Simulation summary

Lu4Hf3O12 (P-1); r2SCAN meta-GGA; elastic constant (C44): 98.3 GPa; elastic constant (C55): 96.1 GPa; elastic constant (C66): 99.6 GPa; elastic constant (C14): -11.1 GPa; elastic constant (C15): 0.9 GPa; elastic constant (C16): 3.4 GPa